crystal & symmetry & case & functional & remark & result \\
\hline
monoclinic HfO2 & P21/c & F on O's site next to interstitial F, charge +1, spin 1/2, on the O site with 3 Hf at a mean 2.08 Å, about C1 symmetry, nucleus: Hf with 7 O at 2.04 to 2.24 Å, 4.24 Å from the atom with the most spin & hybrid DFT (HSE06) & a lower, rearranged state exists & net spin within the atom's Voronoi cell 0.006 electrons; p-projected spin magnetization within the atom's PAW sphere 0.001 electrons; N$_d$↑ − N$_d$↓ in the atom's PAW sphere 0.004 electrons \\
bare RuAl(110) & - & surface Ru atom (bonded to 6 Al and 4 Ru, and to O of the adsorbate; 0.1 Å above the adsorbate-free surface's top heavy atom) beside intact adsorbed MoOCl4, coverage 1.00 per nm² & r2SCAN ΔSCF on r2SCAN+rVV10 geometries & its lab check passed, but had no case like this; its calibration, in a metal, may not carry over; at best metastable, as a reacted form is lower & binding energy E$_b$ of the ruthenium 3d5/2 level with respect to the Fermi energy after calibration to one experimental line 278.98 eV \\
low-density amorphous InGaZnO$_4$ (5.24 g/cm³) & - & nearest metal to an H on metal at an O vacancy holding two H (charge 0) & r2SCAN ΔSCF & not checked against measurements; a learned potential made the glass; some sites include a lasting rearrangement of the glass & avg. ΔBE(Ga 2p) (8 Ga sites, vs. mean Ga BE of the defect-free film) 0.12 eV; lowest Ga 2p binding energy shift among 8 Ga sites with respect to the Ga average in the defect-free film -0.09 eV; Ga 2p BE shift vs. the defect-free film's Ga mean (highest of 8 sites occupied by Ga) 0.28 eV; 1σ of the Ga 2p CLS (N = 8 sites with Ga as that atom) 0.15 eV \\
Cu & Fm-3m & Mo-F pair (Mo on Cu's site and F on Cu's site), 108-site supercell & DFT (r2SCAN) & this method missed its lab check on indium's pairs in Cu and Ag & binding energy of the lowest-energy configuration found (positive = attractive) 0.220 eV \\